First-principles data

r2SCAN meta-GGA gives the 119Sn Mössbauer spectrum of Sr4Au3Sn (Pmm2, #25) an isomer shift against CaSnO3 or SnO2 (Sn) of 2.07 mm/s, a quadrupole splitting (Sn) of -0.53 mm/s, a field gradient Vzz (Sn) of 6.16 ×10²¹ V/m² and a field gradient's asymmetry (Sn) of 0.47. r2SCAN meta-GGA gives the 119Sn Mössbauer spectrum of K2Be2SnF8 (R-3m, #166) an isomer shift against CaSnO3 or SnO2 (Sn) of 4.68 mm/s, a quadrupole splitting (Sn) of 0.56 mm/s, a field gradient Vzz (Sn) of -6.78 ×10²¹ V/m² and a field gradient's asymmetry (Sn) of 0.00. r2SCAN meta-GGA predicts that the 119Sn Mössbauer spectrum of Pd12Cu6Sn (R-3, #148) has an isomer shift against CaSnO3 or SnO2 (Sn) of 1.38 mm/s, a quadrupole splitting (Sn) of -0.05 mm/s, a field gradient Vzz (Sn) of 0.60 ×10²¹ V/m² and a field gradient's asymmetry (Sn) of 0.00. r2SCAN+rVV10 predicts that the 119Sn Mössbauer spectrum of NH4Sn(C2O4)F (P21/c, #14) has an isomer shift against CaSnO3 or SnO2 (Sn) of 3.42 mm/s, a quadrupole splitting (Sn) of 1.96 mm/s, a field gradient Vzz (Sn) of -23.3 ×10²¹ V/m² and a field gradient's asymmetry (Sn) of 0.29. r2SCAN meta-GGA gives the 119Sn Mössbauer spectrum of Y3NiIn3Sn2 (P-62m) an isomer shift against CaSnO3 or SnO2 (Sn) of 1.84 mm/s, a quadrupole splitting (Sn) of 1.30 mm/s, a field gradient Vzz (Sn) of -15.7 ×10²¹ V/m² and a field gradient's asymmetry (Sn) of 0.01. r2SCAN meta-GGA predicts that the 119Sn Mössbauer spectrum of Rh2InSn (P4/mmm, #123) has an isomer shift against CaSnO3 or SnO2 (Sn) of 1.44 mm/s, a quadrupole splitting (Sn) of 0.29 mm/s, a field gradient Vzz (Sn) of -3.50 ×10²¹ V/m² and a field gradient's asymmetry (Sn) of 0.00. r2SCAN+rVV10 gives the 119Sn Mössbauer spectrum of Al2Sn2Se5 (C2/m, #12) an isomer shift against CaSnO3 or SnO2 (Sn) of 3.65 mm/s, a quadrupole splitting (Sn) of 0.21 mm/s, a field gradient Vzz (Sn) of -2.43 ×10²¹ V/m² and a field gradient's asymmetry (Sn) of 0.42. r2SCAN+rVV10 gives the 119Sn Mössbauer spectrum of HgSnSe (P3m1, #156) an isomer shift against CaSnO3 or SnO2 (Sn) of 3.18 mm/s, a quadrupole splitting (Sn) of 0.35 mm/s, a field gradient Vzz (Sn) of -4.27 ×10²¹ V/m² and a field gradient's asymmetry (Sn) of 0.00.